| formula | space group | method | mass density [g/cm^3] | E_hull (compound itself excluded from the hull) [meV/atom] | E_coh [eV atom⁻¹] | Fermi-level density of states [per eV per atom] |
|---|---|---|---|---|---|---|
| SrHg2Ge2 (strontium mercury germanide) | I4/mmm | r²SCAN | 8.56 | 83 | 2.38 | 0.17 |